crystal	case	method	ionization energy [eV]
triclinic Ag2Mo2O7(001) slab	top layer Ag, then O, from the bulk band edges	r²SCAN	5.99